Simulation summary

DFT-PBEsol gives rutile tin dioxide an on-site spring constant k_min of tin in the most compliant direction of 18.6 eV/Å², an intermediate principal value of the onsite force-constant tensor Φii of the tin atom of 22.7 eV/Å² and a Sn self-force constant along the stiffest principal axis of 31.2 eV/Å².

DFT-PBEsol predicts that Sn incorporated on the Al sublattice in B3 aluminum phosphide (in the q = +1 charge state) has an on-site IFC of Sn (isotropic) of 12.0 eV/Å².

DFT-r2SCAN predicts that Sn incorporated on the Al sublattice in AlN (aluminum nitride) (in the q = +1 charge state) has an on-site spring constant k_min of tin in the most compliant direction of 25.6 eV/Å², an intermediate principal value of the onsite force-constant tensor Φii of the tin atom of 28.9 eV/Å² and a Sn self-force constant along the stiffest principal axis of 28.9 eV/Å².

DFT-r2SCAN gives Sn on Ga's site in zinc-blende GaP [F-43m] (charge +1) an on-site IFC of Sn (isotropic) of 12.9 eV/Å².